Within r²SCAN, Al$_5$Si$_{18}$C$_{20}$PN$_4$ (Pm) is found to have an E$_f$ of -0.5 eV per atom.
Within r²SCAN, a Ni$_2$FeTe$_4$(001) slab (C2/m) (slab: large) is found to have a r²SCAN ΔE$_{ads}$(H) of 0.57 eV, a r²SCAN ΔE$_{ads}$(S) of 0.86 eV and a difference in adsorption energies (H minus S) at the r²SCAN level of -0.28 eV.
The (10-1) surface of Y3NiTe2 (C2/m) was studied in RPBE, where its RPBE ΔE$_{ads}$(*F) equals -2.16 eV.
Within r²SCAN+rVV10, MnZr$_3$Se$_7$ (P$\bar{3}$) is found to have a maximum local moment m$_{max}$ of 4.31 Bohr magnetons, a magnetization of 0.00 T and an energy gain of the FM state over the most stable alternative spin configuration of -74 meV per magnetic atom.
Within a fit to the RPA's screening (on r²SCAN's bands), CaNb$_2$O$_4$ (Pbcn) is found to have a screening wave vector of 1.39 Å⁻¹.
Rb$_4$NaVWO$_4$F$_8$ (P2$_1$/m) was studied in r²SCAN+rVV10, where its shear modulus μ equals 22 GPa and its Young's modulus of elasticity equals 56 GPa.
Zr$_2$Ti$_6$N$_5$ (R$\bar{3}$m) was studied in a learned potential, on a structure that the potential relaxed and DFT didn't, where its equilibrium volume V$_0$ from ML force field relaxation only (no DFT relaxation) equals 12.13 Å3/atom, its E$_f$ (MLIP energy and geometry, not DFT-relaxed) equals -1.440 eV per atom and its MLIP energy above competing phases (MLIP-relaxed structure, no DFT relaxation) equals 81 meV/atom.
Within r²SCAN, Ta3C2 (P-3m1) is found to have an elongation of the crystal's equilibrium form of 1, an equilibrium crystal shape (ECS) flatness of 1.05, a surface energy weighted by Wulff facet area fractions of 2.36 J m-2, a nanoparticle formation energy (size 5 nm) of -0.420 eV per atom and a particle sphericity from the Wulff construction of 0.85.
Within r²SCAN, the (211) surface of TaNiPt (I4mm) (no spin) is found to have a surface energy σ of 2.5 J m-2.
Within r²SCAN, CuAmO2 (R-3m) is found to have a bulk modulus B$_0$ of 114 GPa.
Within HSE06, Bi$_2$Mn$_3$InO$_{11}$ (Pn$\bar{3}$) (remark: the magnetic order is undecided) is found to have a maximum local moment m$_{max}$ of 2.60 Bohr magnetons, a magnetization of 0.52 T and an energy gain of the FM state over the most stable alternative spin configuration of 47 meV per magnetic atom.
Within r²SCAN+U, Y$_3$VO$_6$ (R$\bar{3}$) (remark: the magnetic order is undecided) is found to have a magnetic moment per atom of 0.2 μB/atom.
Within r²SCAN, SmRh$_2$Ge$_2$ (I4/mmm) is found to have a ρ$_{calc}$ of 9.38 g/cm3, a decomposition energy (negative if stable) of -69 meV/atom and a DOS at E$_F$ of 0.52 per eV per atom.
Within r²SCAN+U, HgAl7Cr7TaSb8O48 (C2) is found to have a ρ$_{calc}$ of 6.00 g/cm3 and a decomposition energy (negative if stable) of 54 meV/atom.
Within PBEsol, Zr12Pb5C8 (P63/mmc) is found to have a magnetic moment per atom of 0.0 μB/atom.
MoTeO$_6$ (C2/c) was studied in r²SCAN+U, where its theoretical band-gap energy equals 2.2 eV.
Within r²SCAN, a Cu$_2$Te$_2$Se(1$\bar{1}$0) slab (P$\bar{1}$) is found to have a surface energy σ of 0.1 J m-2.
Within r²SCAN, LaZr2N4 (Fd-3m) is found to have a bulk modulus B$_0$ of 166 GPa.
The (10-13) surface of CrN2 (P63/mmc) (no spin) was studied in r²SCAN, where its surface energy σ equals 2.7 J m-2.
Within r²SCAN, a BaLa$_4$Si$_3$(100) slab (I4/mcm) is found to have a workfunction of 2.3 eV.
Within r²SCAN+rVV10, NaBeP (P6$_3$/mmc) is found to have a cell volume per atom of 17 Å3/atom.
Within r²SCAN+U, Ba$_2$Co$_2$O$_5$ (Imma) is found to have a ρ$_{calc}$ of 6.08 g/cm3.
LaNb$_3$O$_9$ (C2/m) was studied in the study of doping limits (r²SCAN, against HSE06's band edges), where its p-type doping limit above the VBM equals 2.45 eV.
Sn(PO$_4$)(OH)·H$_2$O (P$\bar{1}$) was studied in r²SCAN, where its ρ$_{calc}$ equals 3.42 g/cm3 and its E$_{coh}$ per atom equals 4.49 eV per atom.